Simulation summary

orthorhombic K<sub>2</sub>FeO<sub>3</sub> [#60] / r²SCAN+U / theoretical least direct gap: 1.13 eV
rhombohedral ZnSi<sub>2</sub>S [#160] / r²SCAN+rVV10 / shear modulus: 51 GPa / Young's modulus: 128 GPa
cubic magnesium iron hydride (Mg<sub>2</sub>FeH<sub>6</sub>) [#225], temperature: 300 / DFT (r2SCAN) / lattice thermal conductivity in its best direction at 300 K by the Boltzmann equation in r2SCAN: 7.46 W/(m K) / mean lattice thermal conductivity with one isotope of each element at 300 K by the Boltzmann equation in r2SCAN: 7.58 W/(m K) / share of the heat-carrying phonons' scattering that is by four-phonon collisions at 300 K by the Boltzmann equation in r2SCAN: 16.0 % / free path beyond which half of the heat is carried at 300 K by the Boltzmann equation in r2SCAN: 12.0 nm / lattice thermal conductivity along a at 300 K by the Boltzmann equation in r2SCAN: 7.46 W/(m K) / lattice thermal conductivity along b at 300 K by the Boltzmann equation in r2SCAN: 7.46 W/(m K)
LiTl2CoF6 [Fm-3m] / hybrid DFT (HSE06) / theoretical band gap: 1.95 eV
trigonal Sb<sub>2</sub>Te [#164] / r²SCAN+rVV10 / energy of formation: 0.02 eV/atom
orthorhombic TlGdTi<sub>2</sub>O<sub>6</sub> [#31] / hybrid DFT (HSE06) / theoretical band gap: 1.18 eV
hexagonal tungsten trioxide (WO<sub>3</sub>) [#168], (11-20) surface / DFT (r2SCAN) / surface energy: 1.37 J/m2
tetragonal ZrNb<sub>4</sub> [#87] / DFT (r2SCAN) / density: 8.10 g/cm³ / cohesive energy: 6.21 eV/atom / states at Fermi level: 1.407 per eV per atom